Computed values

Y2AsPO6 [R3m, No. 160] was studied in HSE06+BSE, where its E_b (lowest direct exciton) equals 0.896 eV, its lowest bright exciton energy equals 4.002 eV and its n(589 nm) with excitonic effects equals 1.903.

Within HSE06+BSE, CuBC4N4 [P-43m] (+1% biaxial strain in the (110) plane) is found to have an E_b (lowest direct exciton) of 1.619 eV, a lowest bright exciton energy of 3.337 eV and a n(589 nm) with excitonic effects of 1.921.